DFT results

Al2InNP2 in Imm2, neutral V_P, 30-atom simulation cell
functional: r²SCAN+D3(BJ)
net spin moment of the cell: 1 μB
largest spin moment on one atom: 0.107 μB

Bi2Te3-type In2Te3 in R-3m, Y substituting for In, 1 in 14
functional: r2SCAN
remark: doubtful: it includes the strain energy of another functional's geometry
substitution energy: -3.32 eV

Zr2HfSc in Pnma, (001) surface, 6.4 Å thin film
functional: r²SCAN+SOC
density of states within about 0.2 eV of the Fermi level: 1.018 states/eV per atom

InBa3O in R-3m
functional: PBEsol
density of states within about 0.4 eV of the Fermi level: 0.775 states/eV per atom

ordered KAlSe0.5S1.5 in P1
functional: HSE06
density: 2.242 g/cm³
mean distance to the nearest neighbour: 2.510 Å
lattice constant a: 5.887 Å
lattice constant b: 6.815 Å
lattice constant c: 6.834 Å
mean distance from S to its 2 nearest neighbours: 2.253 Å

MoN in P63/mmc, Fe_Mo (site 2 of 2), site fraction 1/16
functional: PBEsol
lattice constant a: 2.825 Å
lattice constant c: 11.26 Å
mean distance from the doped site to its 6 nearest neighbours: 2.142 Å
change in volume per atom: -0.624 %

Ni2PdCo3 in P-6m2, (11-20) surface, 3.8 Å thin film
functional: r2SCAN
magnetic moment: 1.36 μB/atom

Zr6C2N in P-31m, Ti_Zr, site fraction 1/18
functional: r2SCAN
remark: doubtful: the cells may differ in a second way, such as a distortion that only some of them made, so their differences needn't come from the stated change
lattice constant a: 5.723 Å

RhTaP in Pnma
functional: r2SCAN
volume: 14.1 Å³/atom

Al3AuY3Si2 in P31m, neutral Si_i, relative to the pure elements, supercell of 27 atoms
functional: r²SCAN+SOC
remark: doubtful: it includes the strain energy of another functional's geometry
formation energy: 3.15 eV

Fe2MnF8 in I-42m
functional: PBEsol
remark: not the ground state
lowest optical phonon at the zone centre (negative if imaginary): -96.18 cm⁻¹

In2AlN3 in R3, C substituting for N (site 2 of 4), 1 in 24
functional: HSE06
remark: doubtful
calculated widest gap near the Fermi level: 0.621 eV